| Crystal | Symmetry | Case | Method | Remark | Result |
|---|---|---|---|---|---|
| the gas-phase reaction B(NMe2)(OH)2 → B(NMe2)(OH) + OH | - | - | ωB97M-V//PBE0-D3(BJ) | not checked against measurements | DH_298 (bond dissociation enthalpy) 602.4 kJ/mol; ΔG (298 K, 1 bar) 554 kJ/mol; ΔG (500 K, 1 bar) 520 kJ/mol; ΔG (700 K, 1 bar) 486 kJ/mol |
| BaTaSe3 | P63/mmc | r2SCAN structure | r2SCAN+SOC + Boltzmann transport with a constant mean free path | not checked against measurements; without dispersion, so weakly bound layers or chains may lie too far apart | transverse Lorentz-force magnetoresistance Δρ/ρ (mean over three axes, B × MFP = 100 T nm) 1.4 %; transverse Lorentz-force magnetoresistance Δρ/ρ (mean over three axes, B × MFP = 1000 T nm) 36 %; longitudinal orbital magnetoresistance Δρ/ρ at Bℓ = 100 T nm, averaged over three axes 0.17 %; longitudinal orbital magnetoresistance Δρ/ρ at Bℓ = 1000 T nm, averaged over three axes 4.4 % |
| the gas-phase dissociative ionization e⁻ + MoCl4(OiPr) → MoCl3(OiPr) + Cl⁺ + 2 e⁻ | - | - | r2SCAN-D4//ωB97X-D3(BJ) | not checked against measurements | thermodynamic energy threshold E_thr at 0 K 15.66 eV |
| bare (110)-oriented tungsten surface | - | N atom (in C6H15NSi; bonded to 2 C and Si, and to W of the surface) of reacted SiH3(NiPr2) (split into C6H16NSi (on W) and H (on W)), adsorption density 0.88 nm⁻² | RPBE ΔSCF on r2SCAN+rVV10 geometries | not checked against measurements; other products may be lower | shift in N 1s binding energy from that of N bonded to 2 C and Si in SiH3(NiPr2) vapor, after adding the surface's pre-adsorption work function -0.30 eV |
| Si28B6P4O75 glass (a borophosphosilicate with Si, B and P in the atomic proportions 14:3:2) | - | reaction P-O + NH3 → P-NH2 + H-O of one molecule with one P-O bond, pre-reactive complex at a 1.57 Å bond chosen as representative, in a 138° P–O–Si bridge, with 4 O on the attacked P and 1 P + 1 Si on the leaving O | r2SCAN+rVV10 | the glass is a bond-switching model; other bonds change too | r(P_attacked–O_leaving) 1.55 Å; distance between the attacked P and the N of the molecule 3.57 Å; distance between the N of the molecule and the transferred H 1.03 Å; leaving O–transferred H separation 4.24 Å |
| otherwise H-covered Si(110) | - | reaction SiH3CH3(g) → SiH2CH3* + H* (dissociative adsorption) at two top atoms that surface each other across a trough (bare Si and bare Si), 1.25 nm² cell | RPBE//r2SCAN+rVV10 | r2SCAN+rVV10 missed its lab check on barriers | activation energy with respect to the adsorbed reactant 0.05 eV; TS energy vs. separated reactants 0.27 eV; reverse activation energy 2.06 eV; overall reaction barrier, maximum energy rise from any state to a subsequent state 0.27 eV |
| the (214) twin boundary in C11b MoSi2 | - | - | LAK + Landauer transport | the same calculation in r2SCAN missed its lab check on pure metals' clean boundaries; sensitive to the cell, as the crystal has few channels | resistance-area product 10.7 fΩ m²; average electron reflection coefficient 56.0 %; areal Landauer conductance 0.05221 ×10¹⁵ S/m² |
| MoSe2 monolayer supported on a polar α-In2Se3-like Ga2Se3 monolayer | - | 2×2 on √3×√3 R30°, polar layer lattice-matched by strain and polarized toward MoSe2, contact on its tetrahedral side | optB86b-vdW | not checked against measurements | interlayer binding energy per unit area 18.25 meV/Å^2; spacing of the atomic planes bounding the van der Waals gap 3.470 Å; vacuum-to-vacuum electrostatic potential step (top minus bottom) 1.048 V |
| InGaZnO4 (amorphous, low density, 5.24 g/cm³) | - | O atom (bonded to 2 Ga and 1 Zn; 2.50 Å from the defect) at interstitial H (charge -1; as H on metal; nearest metals Ga at 1.6 Å, Zn at 1.8 Å, Ga at 3.0 Å, Zn at 3.2 Å and Ga at 3.3 Å) | r2SCAN | such values missed their lab check; a learned potential made the glass; usually not the lowest form at this charge | C_Q(¹⁷O) 4.63 MHz; ηQ 0.63 |
| Ir(111) with adsorbed MoO2Cl2 and no other surface species or termination layer | - | 0.98 intact molecules per nm² | r2SCAN+rVV10 | partly dissociated, with a bond stretched by over 18%; at best metastable, as a reacted form is lower in r2SCAN+rVV10 | closest bonding distance of adsorbate Mo to surface Ir 2.45 Å; closest bonding distance of adsorbate Cl to surface Ir 2.38 Å; closest bonding distance of adsorbate O to surface Ir 2.06 Å; maximum adsorption-induced Mo–Cl bond length change 0.475 Å; maximum adsorption-induced Mo–O bond length change 0.128 Å |
| bare (0001)-oriented ruthenium surface | - | C atom (in C6H14N; bonded to 3 H and C; one of 4 alike) of the adsorbed product of the step SiH3(NiPr2) → SiH3* + NiPr2*, adsorption density 0.99 nm⁻² | r2SCAN ΔSCF on r2SCAN+rVV10 geometries | not checked against measurements; the product may have lower forms | initial-state contribution to the C 1s core-level shift relative to C bonded to 3 H and C in gas-phase SiH3(NiPr2) (work function of the adsorbate-free surface added) 1.33 eV |
| GaN(0001) with 0.75 ML NH2 and 0.25 ML NH3 on the top-layer Ga atoms | - | band of the torsion of NH2 bonded to Ga (mixed with the Ga-N stretch of NH2 bonded to Ga; the 2nd highest in wavenumber of 4 such; 2 modes per cell), 1.0 nm² surface cell | PBEsol | not checked against measurements; the slab has an unscreened polarization field; rough, from few k-points | per-cell infrared absorption intensity summed over x and y in the surface plane 67 km/mol |